DFT results

GGA-PBEsol predicts that hexagonal Zr3Cr2Ga3 (space group P63/mcm, #193) has a formation energy of -0.35 eV per atom.
r²SCAN+rVV10 gives monoclinic CsC8P (space group P21/m, #11) a formation energy of -0.02 eV per atom.
HSE predicts that rhombohedral Cu2SnBr3Cl3 (space group R3, #146) has a formation energy of -0.73 eV per atom.
GGA-PBE gives tetragonal Ta9Os5Rh2Ir4 (space group I-4, #82) a formation energy of -0.40 eV per atom.